Simulation summary

PBEsol gives a (100) thin film of InBi (indium bismuthide) (about 10 Å thick, with P for the outermost Bi) a work function Φ of 4.44 eV.

PBE gives the (100) face of rutile tungsten dioxide [P4_2/mnm] (12.5 Å film) a work function Φ of 5.89 eV. Experiment gives WO2 (P21/c) a work function of 4.95 eV.

r2SCAN gives the (010) face of TiTa2NbO8 [Imm2] (6.9 Å film) a work function Φ of 3.74 eV.

PBE gives the (100) face of TiAl4 [C2/m] (7.2 Å film) a work function Φ of 4.40 eV.

PBEsol gives the (11-20) surface of Ag2CuIn [P3m1] (6.0 Å film) a work function Φ of 4.34 eV.

PBE gives the (010) surface of VPtNi [Imm2] (7.3 Å film) a work function Φ of 4.55 eV.

r2SCAN predicts that the (100) face of AuTlSe2 [I-4m2] (5.5 Å film) has a work function Φ of 5.04 eV.

WC gives the (001) face of orthorhombic nickel germanide (8.5 Å film) a work function Φ of 4.40 eV.